With HSE06, we obtain for a silver interstitial in ordered Hf$_{0.5}$Zr$_{0.5}$O$_2$ (P-1, No. 2) (ordered phase of the alloy) (remark: a lower state may be missing; the carriers may be the host's own; this method missed its lab check on levels) a ZPL (e⁻ capture at q = +2) of 3.89 eV, a d$_{FC}$ (electron capture, initial charge state +2) of 1.43 eV, an average phonon energy for electron capture in charge state +2 of 60 meV, a classical activation energy for non-radiative electron capture by a centre of charge +2 of 1.06 eV, an emission maximum assuming radiative electron capture by a center of charge +2 of 2.46 eV and a photoluminescence linewidth at 300 K for recombination of a conduction-band electron with the defect in charge state +2 of 0.76 eV. Calculations on an O-vacancy defect with NH added, near the a-HfO$_2$/a-In$_2$O$_3$ heterointerface (z = 2.0 Å into amorphous HfO$_2$, with z = 0 at interface 1) with TASK (remark: one site in one model; the passivant doesn't stay bonded at the defect; the defect moves or rebonds away from this site; a nearby site is lower; a lower state of another sort isn't counted; includes a wider rearrangement of the stack; the same calculation in HSE06 missed its lab check) yield a thermodynamic charge-state transition energy (+6/+4) measured from the valence band top of amorphous In$_2$O$_3$ of 0.14 eV. With PBEsol ΔSCF on HSE06 geometries, we obtain for an O atom (bonded to 1 Al at 1.80 Å, 1 Ga at 1.90 Å and 2 Zn at 2.01 to 2.19 Å; 2.6 Å from the defect's centre; 0.4 Å into the amorphous Al2O3 from the interface) at an O vacancy with added N (charge +2; spin moment 1 μB; 0.6 Å into the amorphous InGaZn4O7 from the interface) in a stack of amorphous Al$_2$O$_3$ film on amorphous InGaZn$_4$O$_7$ (remark: atoms' shifts narrowly missed their lab check; one small model of the interface; includes a wider rearrangement of the stack) an initial-state term of ΔE$_B$(O 1s) relative to the same atom in the defect-free model of 0.04 eV and a final-state component of the O 1s CLS vs. the same atom in the defect-free cell of 0.07 eV. Calculations on an O atom (bonded to 4 In at 2.09 to 2.46 Å) in non-crystalline In-Ga oxide of metal composition In:Ga = 2:1 (pristine, quenched model 6) with LAK on r²SCAN geometries (remark: such values missed their lab check; a learned potential made the glass) yield a ¹⁷O quadrupole coupling constant (C_Q) of -2.56 MHz. Calculations on the reaction (CH3)2NNH2* → N(CH3)2* + NH2* on Ir(111) precovered with 2.5 Me-amd per nm² (1.61 nm² cell, Me-amd: N,N'-dimethylacetamidinate) with r²SCAN+rVV10//rev-vdW-DF2 (remark: the same calculation in rev-vdW-DF2 missed its lab check on clean surfaces' barriers) yield an activation barrier relative to the adsorbed reactant of 0.21 eV. Calculations on adsorbed CF$_2$ on a bare monoclinic ZrO$_2$ (001) surface (molecular adsorbate, areal density 0.93 nm⁻²) with HSE06-D3//r²SCAN+rVV10 (remark: not checked against measurements; the surface is metastable, as it has a lower form; at best metastable, as a reacted form is lower in r2SCAN+rVV10; a bond of the surface opens) yield an E$_{ads}$ (negative for stable adsorption) of -1.08 eV. Calculations on the etch step (*O)3SiF + HCl(g) → (*O)2SiClF + *OH (HCl breaking the Si-O back bond) on a-SiO$_2$ with a surface fluorine concentration of 4.1 at./nm² (at the Si atom initially bonded to one F (1.56 Å) and three O (1.61, 1.62, 1.64 Å), 1.64 Å bond cleaved, 1.45 nm² surface cell) with HSE06-D3(BJ)//r²SCAN+rVV10 with a CCSD(T) cluster correction (remark: not checked against measurements; one patch of a glass that a learned potential made; one site of one small amorphous model; the surface is metastable, as it has a lower form) yield an initial-state adsorption energy E$_{ad}$ (negative for binding) of -0.30 eV and a ΔE (separated reactants → product) of -0.60 eV. Calculations on a Zn atom (neighbours O at 1.93, 2.04, 2.13 and 2.45 Å; H at 1.68 Å; nearest metal Ga at 2.86 Å; 1.68 Å from the defect) at interstitial H (charge -1; as H on metal; nearest metals Zn at 1.7 Å, Ga at 1.8 Å, Zn at 3.1 Å, Zn at 3.2 Å and Ga at 3.2 Å) in non-crystalline Ga-Zn oxide of metal composition Ga:Zn = 1:1 with LAK on r²SCAN geometries (remark: such values missed their lab check; a learned potential made the glass; usually not the lowest form at this charge) yield a ⁶⁷Zn NQCC (C_Q) of -22.3 MHz and an asymmetry η$_Q$ of the quadrupole coupling tensor of 0.71.